DFT results

compound; system; theory; remark; energy below the CB edge at which the +1 and -1 charge states have equal formation energies (only the hydride counted for -1) [eV]
interstitial H in amorphous In-Y-O with an In/Y atomic ratio of 5/1; site average; DFT (r2SCAN); "a learned potential made the glass; not checked against measurements; the RPA puts such levels lower in energy"; -1.01